Simulation summary

Calculations on tetragonal (P42/nmc) HfO2 with Al on 6.25% of the cation sites and compensating vacancies on 1.56% of the O sites (clamped to the polar phase's (001) plane at +1% biaxial strain, in its own lowest orientation, one quasi-random Hf30Al2O63 cell) with DFT-LDA (remark: not checked against measurements; the tetragonal cell is distorted, and is tetragonal only on average) yield a calculated band gap (counting any defect levels) of 4.14 eV.

Calculations on a van der Waals heterostructure of monolayer PtSe2 on polar monolayer Ga2S3 (α-In2Se3 structure) (1×1 on 1×1 cells, the polar layer strained to fit, the polar layer's dipole away from PtSe2, which lies on its sixfold side) with rev-vdW-DF2 with spin-orbit coupling (remark: not checked against measurements) yield a calculated band gap of 0.18 eV.